{"compound": "C15 TiCo₂", "method": "MS1", "DOS near E_F (about ±0.4 eV) [states/eV per atom]": 1.276}
{"compound": "KNa₂VSe₄", "space_group": "I4̄2m", "method": "BEEF-vdW", "electron effective mass [m_0]": 0.99}
{"compound": "Fr3Y2LuS6", "space_group": "C2/m", "method": "DFT-PBEsol", "calculated band gap [eV]": 1.87}
{"compound": "NbVMo₃", "space_group": "Cmcm", "method": "PET-OMAD-S (machine-learned potential)", "volume [Å3/atom]": 15.2}
{"compound": "trirutile LiNbWO₆", "system": "(100) face, 9.4 Å slab", "method": "sX-LDA", "valence band maximum below the vacuum level [eV]": 9.16}
{"compound": "Ba₂Y₂TeSe₃H₂", "space_group": "Fmmm", "method": "PET-OMAD-S (machine-learned potential)", "bulk modulus B_0 [GPa]": 45}
{"compound": "TlGe₃SbTe₅", "space_group": "Cm", "system": "iodine-on-tellurium substitution (ITe) (site 3 of 5), 1-in-15 replacement", "method": "DFT-r2SCAN", "lattice parameter a [angstrom]": 7.434, "lattice constant b [angstrom]": 4.246, "unit-cell edge length c [angstrom]": 19.38, "mean distance between the dopant and its 6 nearest neighbours [angstrom]": 3.231, "change in cell volume per atom [%]": 0.457}
{"compound": "LaAuAs", "system": "(112̄0) slab, ca. 9 Å thick, in the ordered crystal's own setting", "method": "rev-vdW-DF2", "work function [eV]": 4.32}
{"compound": "Ir₃Se₂Te₄", "space_group": "C2/m", "system": "(110) face, 3.9 Å slab", "method": "N12", "remark": "doubtful: it includes the strain energy of another functional's geometry", "surface energy [J/m2]": 0.73}
{"compound": "Be₄SiGe₃P₂Sb₂As₄", "space_group": "P1", "method": "DFT-HSE06", "remark": "doubtful: it includes the strain energy of another functional's geometry", "E_mix (ref. Be₂Ge₂PSbAs₂ and Be₂Si₂PSbAs₂, both P1) [meV per atom]": 0.464}
{"compound": "CrPO₅", "space_group": "Cc", "system": "tungsten-on-chromium substitution (WCr), 1-in-4 replacement", "method": "mBEEF", "remark": "doubtful: it includes the strain energy of another functional's geometry", "substitutional energy [eV]": -2.65}
{"compound": "PdCu₄Zn₅", "system": "(110) slab, roughly 8 Å in thickness, outermost Zn sites occupied by Al", "method": "DFT-HSE06", "remark": "doubtful", "work function [eV]": 4.71}